Calculated properties

formula; case; theory; remark; harmonic normal-mode frequency [cm-1]
hydroxylated α-cristobalite SiO2(101) (single silanols, 4.9 OH/nm²); "band of the O-H stretch of OH bonded to Hf (the 2nd highest in wavenumber of 3 such; one mode per cell) at the reacting site before the step Hf-O-H* + GaMe3 → Hf-O-GaMe2* + CH4 (earlier: HfCl4 binds at O-H and loses Cl as HCl, then H2O replaces the grafted group's Cl with OH, releasing HCl (three times)), cell area 1.6 nm²"; rev-vdW-DF2; such values missed their lab check in r2SCAN+rVV10; 3728